First-principles data

Compound	Space group	Method	Calculated band gap Eg [eV]
Sn2PbSeTe2	P3m1	RPBE	0.2